Simulation summary

crystal	system	method	remark	result
decomposition of surface-bound MoO2Br2 to surface-bound MoOBr2 and O on Mo(110) with 7.1 coadsorbed CH3 per nm²	slab cell with a surface area of 1.12 nm²	rev-vdW-DF2	-	molybdenum-oxygen distance in the activated complex (bond being broken) 3.25 Å; TS imaginary mode frequency with a frozen slab (absolute value) 69 cm^-1; net QTAIM charge on the adsorbate in the transition state -2.15 e; zero-point energy contribution to the forward activation barrier -0.02 eV
one Ni atom on a free-standing trigonal-prismatic (1H) TaS2 monolayer missing one S atom from its upper face	adsorption from the upper side, 47 sheet atoms per supercell	rev-vdW-DF2	-	work function Φ from the vacuum level on the atom's side 5.93 eV
V_O–2H complex near the interface of a-HfO2 on a-InGa3Zn2O8	1.4 Å from interface 1 on the amorphous InGa3Zn2O8 side	HISS	one site in one model; shallow levels aren't counted; the passivant doesn't stay bonded at the defect; includes a wider rearrangement of the stack	stable charge state at the VBM of amorphous InGa3Zn2O8 4 e; defect charge state with the Fermi level at the conduction band edge of amorphous InGa3Zn2O8 2 e
single Co atom on free-standing graphene with a six-atom vacancy (one ring removed) whose 6 edge atoms are substituted by O	transition-state structure for through-plane migration across the sheet	r²SCAN+rVV10	-	deformation energy of the sheet 4.72 eV
CH3CH* → CH3* + CH* on Si-terminated NbSi2(10-12)	-	optB88-vdW//rev-vdW-DF2	not checked against measurements	energy change of the surface reaction, each species adsorbed on its own -0.44 eV
Sb in place of one Ru atom 4.2 Å below the Ru(0001) surface	-	BEEF-vdW on rescaled rev-vdW-DF2 geometries	the same calculation in rev-vdW-DF2 missed its lab check on pure metals	substitutional incorporation energy (Sb source: gaseous SbH3 minus 3/2 H2, Ru sink: crystalline Ru) -0.51 eV
methylated amorphous SiO2 (a model of SiOCH), with 2.8 Si-CH3 and 1.4 OH per nm², carrying the product of O-H* + Ru(dmbd)(CO)3 → O-Ru(CO)3(dmbd·H)*	reaction Ru(CO)3(dmbd·H)* + H2 → Ru(CO)2(dmbd·H)(H2)* + CO, in-plane cell area 1.45 nm²	r²SCAN+rVV10	not checked against measurements; one patch of a glass that a learned potential made; the ligand could probably leave far faster unaided; the saddle may be that of another motion; the slab may have a lower form	ΔE‡ (from the adsorbed state) 1.41 eV; ΔE‡ relative to the separated reactants 1.34 eV
bare cubic TaN(100), distorted	surface Ta atom (bonded to 5 N, and to Xe of the adsorbate; 0.7 Å below the adsorbate-free surface's top heavy atom) beside reacted XeF2 (split into Xe (on Ta) and 2 × F (on Ta)), coverage 0.65 per nm²	r²SCAN on r²SCAN+rVV10 geometries	the thin slab distorts; the surface is metastable, as it has a lower form; other products may be lower	Bader atomic charge q(Ta) in the electronic ground state 1.84 e; final-state partial charge on Ta from Bader analysis, including the charge of the core hole 1.34 e